Within an independent-particle absorption spectrum (r²SCAN, shifted to HSE06's gap), KAgO (I4/mmm) is found to have a photon energy at which the absorption coefficient reaches 1 μm⁻¹ of 3.06 eV, an independent-particle electronic dielectric constant of 3.72, an Abbe coefficient of 12.9, a variation of the optical absorption onset with polarisation of 0.67 eV and a calculated optical absorption edge minus bandgap of 0.12 eV. Within r²SCAN with independent particles and HSE06's gap, where absorption reaches 1 per μm, RbBr2Cl (R3m) (remark: by direct transitions alone, 0.29 eV above the indirect gap) is found to have a photon energy at which the absorption coefficient reaches 1 μm⁻¹ of 3.54 eV. ZnMg2BN3 (#194) was studied in r²SCAN+rVV10 with independent particles and HSE06's gap, where absorption reaches 1 per μm, where its photon energy at which the absorption coefficient reaches 1 μm⁻¹ equals 2.17 eV. Na2HfF6 (P-31m) (gap: own, wavelength: 589, thickness: 500) was studied in r²SCAN with independent particles and r²SCAN's gap, where absorption reaches 1 per μm, where its photon energy at which the absorption coefficient reaches 1 μm⁻¹ equals 8.48 eV. NbRbS3 (#36) (gap: HSE06, wavelength: 780, thickness: 500) was studied in r²SCAN+rVV10 with independent particles and HSE06's gap, where absorption reaches 1 per μm, where its photon energy at which the absorption coefficient reaches 1 μm⁻¹ equals 1.79 eV. LiMg4GaP4 (C2/m) (gap: HSE06, wavelength: 589, thickness: 500) was studied in r²SCAN with independent particles and HSE06's gap, where absorption reaches 1 per μm (remark: 0.92 eV above the gap), where its photon energy at which the absorption coefficient reaches 1 μm⁻¹ equals 2.24 eV. Rb2Na2ZnP2 (R-3m) (gap: HSE06, wavelength: 589, thickness: 500) was studied in r²SCAN with independent particles and HSE06's gap, where absorption reaches 1 per μm, where its photon energy at which the absorption coefficient reaches 1 μm⁻¹ equals 2.17 eV. Within r²SCAN with independent particles and HSE06's gap, where absorption reaches 1 per μm, MgAgF5 (#15) (remark: by direct transitions alone, 0.15 eV above the indirect gap) is found to have a photon energy at which the absorption coefficient reaches 1 μm⁻¹ of 2.47 eV. Within r²SCAN+rVV10 with independent particles and HSE06's gap, where absorption reaches 1 per μm, AuNa2Sb (#63) (remark: by direct transitions alone, 0.37 eV above the indirect gap) is found to have a photon energy at which the absorption coefficient reaches 1 μm⁻¹ of 1.03 eV. NbRbS2 (#160) (gap: HSE06, wavelength: 589, thickness: 500) was studied in r²SCAN+rVV10 with independent particles and HSE06's gap, where absorption reaches 1 per μm (remark: by direct transitions alone, 0.40 eV above the indirect gap), where its photon energy at which the absorption coefficient reaches 1 μm⁻¹ equals 1.54 eV. RaLiF3 (#221) (gap: HSE06, wavelength: 193, thickness: 500) was studied in r²SCAN with independent particles and HSE06's gap, where absorption reaches 1 per μm (remark: 0.47 eV above the gap), where its photon energy at which the absorption coefficient reaches 1 μm⁻¹ equals 9.58 eV. KB5C (#62) was studied in r²SCAN+rVV10 with independent particles and HSE06's gap, where absorption reaches 1 per μm (remark: 1.48 eV above the gap), where its photon energy at which the absorption coefficient reaches 1 μm⁻¹ equals 3.35 eV. Ge2Cl3F (#8) was studied in r²SCAN+rVV10 with independent particles and HSE06's gap, where absorption reaches 1 per μm (remark: by direct transitions alone, 0.23 eV above the indirect gap), where its photon energy at which the absorption coefficient reaches 1 μm⁻¹ equals 2.30 eV. Within r²SCAN+rVV10 with independent particles and HSE06's gap, where absorption reaches 1 per μm, SbTeCl (#156) is found to have a photon energy at which the absorption coefficient reaches 1 μm⁻¹ of 1.92 eV. AgMoO6As (#62) was studied in r²SCAN with independent particles and HSE06's gap, where absorption reaches 1 per μm (remark: by direct transitions alone, 0.22 eV above the indirect gap), where its photon energy at which the absorption coefficient reaches 1 μm⁻¹ equals 3.39 eV. Ti2HfSe2S4 (#8) was studied in an independent-particle absorption spectrum (r²SCAN+D4, shifted to HSE06's gap) (remark: by direct transitions alone, 0.22 eV above the indirect gap), where its photon energy at which the absorption coefficient reaches 1 μm⁻¹ equals 0.86 eV.